Computed values

formula	space group	case	functional	remark	magnetic moment per atom [μB/atom]
RuCoCuAl(110) slab	F-43m	slab thickness = 8.2 Å	HSE	-	0.64
Mn2CoO6	P-31m	-	rev-vdW-DF2+SOC	doubtful: the run may have ended in a false, metastable or unconverged electronic or spin state	0.56
Ru2Co3Ni(11-20) slab	P3m1	slab thickness = 3.9 Å	r²SCAN	-	1.24
HfTi2CrC4	C2/m	-	DFT-LDA	-	0.15